First-principles data

TaNi<sub>6</sub>Ga(113) (P4/mmm), non-spin-polarized; GGA-PBEsol; surface energy: 2.55 J m-2
HfVIr(010) (Cmcm); r2SCAN meta-GGA; surface energy: 2.84 J m-2
Cu<sub>8</sub>InSn<sub>3</sub>S<sub>12</sub>(12-1) (P1); r2SCAN meta-GGA; surface energy: 0.43 J m-2
realgar (As4S4) (P21/c), (010) surface; r²SCAN+rVV10; surface energy: 0.18 J m-2
β-zinc oxalate(012); r2SCAN meta-GGA; surface energy: 0.28 J m-2
Nb<sub>2</sub>AlC MAX phase(10-10) (P6<sub>3</sub>/mmc); r2SCAN meta-GGA; surface energy: 2.16 J m-2
ZrZn2Ge2 (Cmcm), (131) surface; r2SCAN meta-GGA; surface energy: 0.97 J m-2
Nb<sub>3</sub>Mo<sub>3</sub>AlSn(02-21) (R3); r2SCAN meta-GGA; surface energy: 2.49 J m-2
Pd15P2 (R-3), (21-31) surface; r2SCAN meta-GGA; surface energy: 1.54 J m-2
Sc4Mg3Cu (P4/mmm), (104) surface; GGA-PBEsol; surface energy: 1.21 J m-2
1T-molybdenum disulphide(10-13) (P-3m1); rev-vdW-DF2 (remark: perhaps lowered by a distortion); surface energy: 0.34 J m-2
SbF5 (C2/c), (310) surface; r²SCAN+rVV10; surface energy: 0.16 J m-2
L10 CrPt(101); r2SCAN meta-GGA; surface energy: 2.07 J m-2
CaZn<sub>2</sub>F<sub>6</sub>(11-22) (P-31m); r2SCAN meta-GGA; surface energy: 0.64 J m-2
BaZnBe<sub>2</sub>O<sub>4</sub>(20-23) (P-62c); r2SCAN meta-GGA; surface energy: 1.02 J m-2
eta-Ti<sub>4</sub>Zn<sub>2</sub>N(331); r2SCAN meta-GGA; surface energy: 2.18 J m-2
Cu<sub>3</sub>Pd<sub>13</sub>S<sub>7</sub>(21-31) (R3m); RPBE; surface energy: 0.74 J m-2
Ba<sub>4</sub>CaCu<sub>2</sub>O<sub>6</sub>(CO<sub>3</sub>) (Amm2), (120)-oriented surface; r²SCAN+U+rVV10 (remark: may be polar); surface energy: 0.97 J m-2
SrYIn(10-12) (P6<sub>3</sub>/mmc); r2SCAN meta-GGA; surface energy: 0.63 J m-2
skutterudite iridium triarsenide(100); r2SCAN meta-GGA (remark: may be polar); surface energy: 1.29 J m-2
Y<sub>2</sub>AlH<sub>2</sub>(102) (I4/mmm); r2SCAN meta-GGA; surface energy: 1.24 J m-2
titanium triselenide (TiSe<sub>3</sub>) (P2<sub>1</sub>/m), (100)-oriented surface; r²SCAN+rVV10; surface energy: 0.31 J m-2
Cd2ZnTe2Se (Cmc21), (110) surface; r²SCAN+rVV10; surface energy: 0.38 J m-2
AlSbI<sub>6</sub>(011) (P2<sub>1</sub>/m); r²SCAN+rVV10 (remark: perhaps lowered by a distortion); surface energy: 0.02 J m-2
TaRhSi (Pnma), (112) surface; r2SCAN meta-GGA; surface energy: 2.47 J m-2
Ca<sub>2</sub>Mg<sub>12</sub>Pt<sub>7</sub>(21-30) (P-6); r2SCAN meta-GGA (remark: perhaps lowered by a distortion); surface energy: 1.03 J m-2
hafnium tungstate (HfW<sub>2</sub>O<sub>8</sub>) (C2/c), (110)-oriented surface; r2SCAN meta-GGA; surface energy: 0.60 J m-2
Ca<sub>4</sub>Mg<sub>3</sub>H<sub>14</sub>(11-23) (P-62m); r2SCAN meta-GGA; surface energy: 0.73 J m-2
sigma-Nb<sub>2</sub>Ir(301); r²SCAN+rVV10; surface energy: 3.09 J m-2
YMn7O12 (Im-3), (110) surface; r2SCAN meta-GGA; surface energy: 1.12 J m-2
AgCu<sub>2</sub>SbSe<sub>4</sub>(110) (I-4); r²SCAN+rVV10; surface energy: 0.42 J m-2
V5Ge3 (I4/mcm), (211) surface; r²SCAN+rVV10; surface energy: 2.22 J m-2